orthorhombic Y2Ni3Zn (space group Fmmm, no. 69) | r²SCAN | μ0M: 0.050 T | Fermi-level spin polarization: -12 %
monoclinic Sb2O3 (space group C2/m, no. 12) | r2SCAN+rVV10 | Sb–O nearest-neighbor distance: 1.95 Å